Computed values

Calculations on F on N's site in a stack of amorphous HfO2 between TiN(001) electrodes (in the electrode's outer plane at interface 1, at a site bonded to 5 Ti, 8.6×10¹³ per cm²) with hybrid DFT (HSE06) (remark: one site in one model; only its sign was checked against measurements) yield a change in n-type Schottky barrier height, ΔSBH_n (positive with rising EWF) of -0.07 eV. Calculations on Al at the Si site in amorphous HfO₂ and amorphous SiO₂ between TiN(001) electrodes with 1.7 additional O per nm² (2.9 Å from the electrode's outer plane at interface 2 (with the amorphous SiO2), at a site bonded to 4 O, 8.6×10¹³ per cm²) with DFT (r2SCAN) (remark: one site in one model; only its sign was checked against measurements) yield a change in n-type Schottky barrier height, ΔSBH_n (positive with rising EWF) of 0.47 eV. Calculations on substitutional La_Zr in the a-ZrO₂-based stack between TiN(001) electrodes, O excess 5.2 nm⁻² (at interface 1, 2.7 Å away from the last atomic plane of the electrode, bonded to 1×N and 6×O, 8.6×10¹³ cm⁻²) with LAK (remark: one site in one model; only its sign was checked against measurements) yield a change in n-type Schottky barrier height, ΔSBH_n (positive with rising EWF) of 0.08 eV.